Na2NbBr4I2 [No. 139] by r2SCAN meta-GGA -> heat of formation -1.24 eV/atom
Zr4GaB [No. 124], at 10 gigapascals by optPBE-vdW -> electronic DOS in a window of about ±0.4 eV centered on the Fermi energy 0.999 states/eV per atom